First-principles data

Crystal; Case; Method; Remark; Result
H-terminated Si(110) (one H per surface Si) after addition of 1.6 HF per nm²; recoil ejection of H from the surface, momentum imparted along the outward normal to H lying 0.71 Å below the uppermost atom and held to the surface by 1 H-Si bond, 1.25 nm² surface cell at 0 K; r2SCAN molecular dynamics; this method missed its lab check on differences between elements' cohesive energies; "recoil energy at the ejection threshold 4.32 eV; ratio of the recoil energy threshold to the removal energy with atoms held fixed 1.11"
a shorted capacitor of polar (Pca21) Hf0.5Zr0.5O2 (001) between N-ended TiN(111) electrodes; 8 cation planes thick, ordered alloy, rock-salt TiN strained to fit the film, abrupt single-domain model, polarization counted from cubic fluorite, with 1/2 O removed for each outermost cation at its top interface, polarized toward the top interface; RPBE on r2SCAN+rVV10 geometries; "not checked against measurements; an electrode reconstructed; an electrode reconstructed in the reference capacitor"; change in conduction band offset at the top electrode relative to the stoichiometric interface -1.45 eV
a free-standing (-111) film of 6 cation layers cut from monoclinic (P21/c) Hf0.5Zr0.5O2; Hf and Zr in alternate planes, with 2 H2O taken up on each face, doped with 1 Sr for Hf and 1 O vacancy per 44 Å² cell, dopants in the outermost cation layer at the face with the higher vacuum level before doping; r2SCAN on r2SCAN+rVV10 geometries; the same calculation in r2SCAN+rVV10 missed its lab check; Sr dopant segregation energy from the center of the film (negative favors segregation) -2.147 eV per Sr
amorphous In-Ga oxide (In:Ga = 1:5); O atom (bonded to 3 Ga at 1.93 to 1.99 Å), defect-free, quenched sample 8; r2SCAN with semicore states; "such values missed their lab check; a learned potential made the glass"; electric quadrupole coupling constant C_Q of the O-17 nucleus 4.22 MHz